Computed values

Within DFT (PBEsol), HfIn2Zn (I-4m2) is found to have a DOS within ~0.2 eV of EF of 0.643 states/eV per atom, a mean Fermi speed of 4.963 10⁵ m/s, a Hill-averaged shear modulus GH of 44.80 GPa, a Hill Young's modulus EH of 115.7 GPa, a stiffness matrix element C11 of 135.9 GPa and a stiffness matrix element C12 of 96.89 GPa.

Within rev-vdW-DF2, germanium(II) telluride (Cmc21, #36) (using the SiTe cell parameters) is found to have a DOS within ~0.2 eV of EF of 0.192 states/eV per atom and a mean Fermi speed of 3.232 10⁵ m/s.

Ge2Si2TaV (Amm2, #38) was studied in DFT (PBEsol), where its DOS within ~0.2 eV of EF equals 0.356 states/eV per atom, its Hill-averaged shear modulus GH equals 129.8 GPa, its Hill Young's modulus EH equals 310.1 GPa, its direction-averaged Drude plasma frequency equals 5.038 eV, its direction-averaged resistivity scaling figure of merit (ρ0λ) equals 12.82 10⁻¹⁶ Ω m² and its Poisson's ratio νH in the Hill approximation equals 0.195.

Within SCAN, AlGa3N3Sb (Cm, #8) is found to have a DOS within ~0.2 eV of EF of 0.036 states/eV per atom.

Sc6Sn2C (P-3m1) (on the lattice of Sc6Sn2O) was studied in r2SCAN+rVV10, where its DOS within ~0.2 eV of EF equals 1.146 states/eV per atom.

In2GaNSb2 (P3m1) (+1.5% biaxial strain in the (11-20) plane) was studied in hybrid DFT (HSE06), where its DOS within ~0.2 eV of EF equals 0.124 states/eV per atom.

Within HISS, A15 GeV3 (under uniaxial strain of +2.4% in the [110] direction) is found to have a DOS within ~0.2 eV of EF of 0.588 states/eV per atom, an E_strain of 0.559 meV atom⁻¹ and an applied uniaxial stress (σ > 0 for tension) of 2.028 GPa.

Within MS2, C2SeSnV4 (P-6m2, #187) is found to have a DOS within ~0.2 eV of EF of 0.658 states/eV per atom.

Within WC, nickel monosilicide (P4/nmm, #129) is found to have a DOS within ~0.2 eV of EF of 0.289 states/eV per atom and a mean Fermi speed of 5.758 10⁵ m/s.

Within PBEsol+SOC, Ni6TaV (Cmmm, #65) is found to have a DOS within ~0.2 eV of EF of 0.558 states/eV per atom.

Within hybrid DFT (HSE06), rock-salt hafnium(III) nitride (under uniaxial strain of +0.8% in the [111] direction) is found to have a DOS within ~0.2 eV of EF of 0.265 states/eV per atom, a mean Fermi speed of 12.31 10⁵ m/s, an E_strain of 0.508 meV atom⁻¹ and an applied uniaxial stress (σ > 0 for tension) of 2.125 GPa.

NS3Zn (C2/m, #12) was studied in r2SCAN+rVV10+SOC, where its DOS within ~0.2 eV of EF equals 0.160 states/eV per atom.

Within DFT (PBEsol), NiCu3 (I4/mmm) is found to have a DOS within ~0.2 eV of EF of 0.466 states/eV per atom, a mean Fermi speed of 5.419 10⁵ m/s, a direction-averaged Drude plasma frequency of 6.177 eV, an in-plane Drude plasma frequency of 6.013 eV, a bare c-axis plasma frequency ωp,c of 6.492 eV and a direction-averaged resistivity scaling figure of merit (ρ0λ) of 8.044 10⁻¹⁶ Ω m².

Cu4OS3 (I-42m, #121) (2.5 GPa) was studied in DFT-LDA, where its DOS within ~0.2 eV of EF equals 0.408 states/eV per atom.

Pd2Sc2Zn (Immm, #71) (using the Sc2Ni2Zn cell parameters) was studied in r2SCAN+rVV10, where its DOS within ~0.2 eV of EF equals 0.570 states/eV per atom.

AgPt4 (I4/m, #87) was studied in hybrid DFT (HSE06), where its DOS within ~0.2 eV of EF equals 0.530 states/eV per atom.

AlRu3Ti4 (Pmmm, #47) was studied in HSE12s+SOC, where its DOS within ~0.2 eV of EF equals 0.349 states/eV per atom.

B2BaLuO6 (R-3, #148) was studied in DFT (r2SCAN), where its DOS within ~0.2 eV of EF equals 0.777 states/eV per atom, its Hill-averaged shear modulus GH equals 29.92 GPa, its Hill Young's modulus EH equals 79.70 GPa, its stiffness matrix element C11 equals 165.6 GPa, its stiffness matrix element C12 equals 60.17 GPa and its stiffness matrix element C13 equals 60.49 GPa.

YCu2Al (R-3m) was studied in SCAN, where its DOS within ~0.2 eV of EF equals 0.464 states/eV per atom and its mean Fermi speed equals 6.167 10⁵ m/s.

Within LDA+SOC, NbW4Mo (P3m1) (remark: doubtful) is found to have a DOS within ~0.2 eV of EF of 0.416 states/eV per atom.

Ti2Mo2CN3 (Imm2) was studied in DFT (r2SCAN), where its DOS within ~0.2 eV of EF equals 0.556 states/eV per atom.

GaInY (P3m1, #156) (using the LaInGa cell parameters) was studied in DFT (PBEsol), where its DOS within ~0.2 eV of EF equals 0.431 states/eV per atom and its mean Fermi speed equals 5.711 10⁵ m/s.

Within rSCAN, Cr2MnTa (F-43m, #216) ((111) plane strained biaxially by +1.2%) is found to have a DOS within ~0.2 eV of EF of 0.513 states/eV per atom and a mean Fermi speed of 2.524 10⁵ m/s.

BNb2 (R-3m, #166) was studied in r2SCAN+rVV10+SOC, where its DOS within ~0.2 eV of EF equals 0.969 states/eV per atom.

Ni5PTe2 (I4/mmm, #139) was studied in DFT (r2SCAN), where its DOS within ~0.2 eV of EF equals 0.576 states/eV per atom.

RuY4Zn3 (P4/mmm, #123) (using the Y4RuCu3 cell parameters) was studied in hybrid DFT (HSE06), where its DOS within ~0.2 eV of EF equals 0.603 states/eV per atom.

AlHf4N4 (I4/m, #87) was studied in DFT (r2SCAN), where its DOS within ~0.2 eV of EF equals 0.418 states/eV per atom.

cubic BaFeO3 (Pm-3m) (+2.4% biaxial strain in the (111) plane) was studied in DFT (PBEsol), where its DOS within ~0.2 eV of EF equals 0.232 states/eV per atom, its DOS spin polarization near EF equals -17.87 %, its maximum local spin moment equals 2.811 μB, its E_strain equals 14.88 meV atom⁻¹ and its direction-averaged in-plane stress σip (positive for tension) equals 7.994 GPa.

CeIrCoO6 (P312) was studied in DFT-LDA, where its DOS within ~0.2 eV of EF equals 0.876 states/eV per atom, its DOS spin polarization near EF equals -55.10 % and its maximum local spin moment equals 0.692 μB.

Within DFT (r2SCAN), AlHgScZn (F-43m, #216) (using the ScAgZnAl cell parameters) is found to have a DOS within ~0.2 eV of EF of 0.262 states/eV per atom and a mean Fermi speed of 5.036 10⁵ m/s.

Within HSEsol, In4Pt (Pm-3m, #221) is found to have a DOS within ~0.2 eV of EF of 0.429 states/eV per atom.

Within DFT (PBEsol), AlCuMo2 (I4/mmm, #139) is found to have a DOS within ~0.2 eV of EF of 0.544 states/eV per atom, a mean Fermi speed of 5.274 10⁵ m/s, a direction-averaged Drude plasma frequency of 5.944 eV, an in-plane Drude plasma frequency of 6.583 eV, a bare c-axis plasma frequency ωp,c of 4.396 eV and a direction-averaged resistivity scaling figure of merit (ρ0λ) of 8.708 10⁻¹⁶ Ω m².